DFT results

Lu2MnTiO6 (space group P2_1/c) | HSE06 | V/N: 11 A^3/atom
Ba3In2WO9(10-10) surface (space group P-3m1) | r2SCAN | surface energy σ: 1.1 J m⁻²
TbMn4Si2 (space group P4_2/mnm) | r2SCAN | K_0: 82 GPa
C2Te2F6 (space group P2_1/c) | r²SCAN+rVV10 | magnetic moment per atom: 0.0 μ_B/atom
K3SiS3 (space group C2/m) | HSE06 | computed minimum direct energy gap: 4.15 eV
Ba8In8O19 (space group Cm) | r2SCAN | shear modulus μ: 42 GPa | tensile modulus: 109 GPa
Sr3Zn3Al2 (space group Cmcm) | r2SCAN | K_0: 36 GPa
Ca2Sn3O8 (space group C2/m) | r2SCAN | mass density: 5.20 g/cc | decomposition energy ΔE_d (compound minus competing phases): 17 meV atom⁻¹ | cohesive energy E_c: 5.16 eV atom⁻¹
epsilon-Ag3Sn(010) surface (space group Pmmn) | PBEsol | vacuum work function: 4.4 eV
Cu2ZnIn2S5 (space group Cm) | r2SCAN | heat of formation: -0.7 eV atom⁻¹
CaBi2O4 (space group C2/m) | r²SCAN+rVV10 | heat of formation: -1.9 eV atom⁻¹
Ti2MoIn(001) surface (space group P4/mmm) | r2SCAN | r²SCAN adsorption energy of O: -2.744 eV
Er2ZnS4 (space group Pnma), Si on S's site | r²SCAN, against HSE06's band edges (remark: 4f levels left out) | position of the defect's donor level below E_CBM: 1.65 eV | acceptor level above the VBM: 2.23 eV
Bi2W3O10(TeO3)2 (space group C2/c), arsenic-for-tellurium substitution | the study of a defect in HSE06 (with r²SCAN's lattice and size correction) | donor ionisation energy E_C − E_D calculated with HSE06: 2.77 eV | defect acceptor ionization energy E_A − E_V calculated with HSE06: 1.56 eV | HSE06 trap depth of the deepest defect level, relative to the nearest band edge: 1.56 eV
NbReSi(111) surface (space group Pnma) | r2SCAN | vacuum work function: 4.4 eV
Cu7Ag (space group Pmmm), interstitial fluorine | BEEF-vdW | excess volume of the cell with one added F atom over the pristine cell: 17.3 Å3 | change in total cell magnetisation on addition of one fluorine atom: 0.00 μB
HfNb2Mo (space group F-43m) | r2SCAN | heat of formation: 0.0 eV atom⁻¹
Sc2Ni21B6 (space group Fm-3m) | r2SCAN | mass density: 8.05 g/cc | decomposition energy ΔE_d (compound minus competing phases): -12 meV atom⁻¹ | cohesive energy E_c: 5.27 eV atom⁻¹ | total DOS at the Fermi energy: 0.52 per eV per atom
La2ZrO5 (space group Pnma) | r2SCAN | heat of formation: -3.7 eV atom⁻¹
NaCuTe (space group P4/nmm) | r²SCAN+rVV10 | heat of formation: -0.6 eV atom⁻¹
CuSbAs2(112) surface (space group I-42d) | RPBE (remark: relaxed again to a volume 12% larger than its try's) | RPBE ΔE_ads(*O): 0.99 eV | CO adsorption energy (RPBE): -0.46 eV | RPBE adsorption energy difference ΔE_O − ΔE_CO: 1.45 eV
Pd6AuZn (space group Fm-3m) | r2SCAN | V/N: 15 A^3/atom
Ba24GeSi7O40 (space group I-4m2) | r²SCAN0 | magnetic moment per atom: 0.0 μ_B/atom
Ta4Ga2C(011) surface (space group Pbam) | r2SCAN | vacuum work function: 3.8 eV
LiSn2P3 (space group Cmc2_1) | r2SCAN | magnetic moment per atom: 0.0 μ_B/atom
La2Pb5 (space group Cmmm) | r²SCAN+rVV10 | mass density: 10.38 g/cc | decomposition energy ΔE_d (compound minus competing phases): -7 meV atom⁻¹ | cohesive energy E_c: 4.05 eV atom⁻¹ | total DOS at the Fermi energy: 0.43 per eV per atom
CdSiN2 (space group Pna2_1) | r2SCAN | heat of formation: -0.7 eV atom⁻¹
CdZn2S3 (space group Cmc2_1) | r²SCAN+rVV10 | mass density: 4.46 g/cc | decomposition energy ΔE_d (compound minus competing phases): 4 meV atom⁻¹ | cohesive energy E_c: 3.23 eV atom⁻¹
Ag2HgSnSe2S2 (space group C2), (100) surface | r²SCAN+rVV10 | surface energy σ: 0.3 J m⁻²
Li2PtF6 (lithium hexafluoroplatinate(IV)) (space group P4_2/mnm) | r²SCAN+rVV10 | mass density: 5.61 g/cc | decomposition energy ΔE_d (compound minus competing phases): -112 meV atom⁻¹ | cohesive energy E_c: 4.00 eV atom⁻¹; vs lab value: Li2PtF6 (Na2SnF6 type, P21/c): density 5.41 g/cm³ (X-ray)
V2O5 (vanadia) (space group C2/m), silicon-for-vanadium substitution | the study of a defect (r²SCAN+rVV10, along one configuration coordinate) | defect electron-phonon coupling strength (Huang-Rhys S): 21.5 | room-temperature linewidth of the acceptor emission band: 0.596 eV
Nb2PdIn (space group Fm-3m) | r2SCAN | computed energy gap: 0.0 eV